Computed values

rhombohedral Cd$_3$Zn$_4$Se$_7$ (R3, no. 146) by GAM → ΔE$_f$ -0.53 eV atom⁻¹
orthorhombic La$_2$PtGe$_3$ (Imm2, no. 44) by HISS → DOS within ~0.2 eV of E$_F$ 0.355 states/eV per atom
triclinic Al$_2$GaSbAs$_2$ (P1, no. 1) by HSE → calculated VBM–CBM gap 1.52 eV
NaIr3B (P6/mmm) by r²SCAN → density ρ 14.36 g/cm3, mean nearest-neighbor separation 2.251 Å, cell parameter a 5.484 Å, c-axis lattice parameter 5.419 Å, ⟨d$_{NN}$⟩ (Ir site, 2-fold coordination) 2.136 Å